First-principles data

Crystal & Case & Method & Result \\
\hline
aqueous-phase [Y(C$_2$H$_4$NO$_2$)(H$_2$O)$_6$]2+ & dodecahedral, singlet, ligand bound by 1 amine N and 1 carboxyl O; ligand, in any protonation state: glycinate & ωB97M-V/SMD//B3LYP-D4 with no outer waters & intrinsic atomic orbital charge on Y 1.46 e; intrinsic atomic orbital charge on the glycinate ligand -0.52 e; mean intrinsic atomic orbital charge per water ligand 0.18 e; intrinsic atomic orbital charge on the most positive H 0.436 e \\
[YF$_3$(H$_2$O)$_4$] dissolved in water & capped octahedral, singlet & ωB97M-V/SMD//B3LYP-D4 with no outer waters & intrinsic atomic orbital charge on Y 1.45 e; mean intrinsic atomic orbital charge per F ligand -0.68 e; mean intrinsic atomic orbital charge per water ligand 0.14 e; intrinsic atomic orbital charge on the most positive H 0.428 e \\